NaPm(SeO4)2 (I-4m2)
functional: r2SCAN
distance between the nearest selenium and oxygen atoms: 1.64 Å
distance between the nearest promethium and oxygen atoms: 2.39 Å
distance between the nearest sodium and oxygen atoms: 2.40 Å

TaVRuAl (F-43m)
functional: r2SCAN
DOS at EF: 0.037 per eV per atom

Lu3Mg2VS8 (R-3m)
functional: r2SCAN
ab-plane effective electron mass: 3.9 m_0
electron m* (∥ c): 2.0 m_0

NiAu2ScO6 (C2/c)
functional: r2SCAN+U
2p-projected electron count per O site in the occupied bands: 4.9
O 2p-band center vs. EF (occupied states): -3.13 eV

As4O5Cl2 (P21/c)
functional: r2SCAN+rVV10
avg. Bader charge (As): 1.80 e
avg. Bader charge (O): -1.21 e
avg. Bader charge (Cl): -0.56 e

RhPtIn (P63/mmc)
functional: r2SCAN
bare Drude plasma energy: 3.98 eV
minimum unscreened plasma energy over polarizations: 3.25 eV
lowest-energy plasmon: 11.85 eV
plasmonic FOM (−Re ε/Im ε) at 633 nm: 0.21
solar-weighted absorptance of an optically thick sample: 40 %
daylight transmittance of a 10 nm film: 26 %

silver monoxide (AgO) (P42/mmc)
functional: r2SCAN
4d-projected electron count per Ag site in the occupied bands: 9.4
Ag 4d-band center vs. EF (occupied states): -4.07 eV
2p-projected electron count per O site in the occupied bands: 5.0
O 2p-band center vs. EF (occupied states): -4.23 eV

NaPb2MnF11 (C2/m)
functional: r2SCAN+U shifted to the HSE06 gap
n∞: 1.74
high-frequency relative permittivity: 3.02
index of refraction n for 589 nm light: 2.16
zero-frequency electronic birefringence Δn(0): 0.157
birefringence at a wavelength of 589 nm: 0.575
direct absorption edge (α = 1 μm⁻¹): 1.74 eV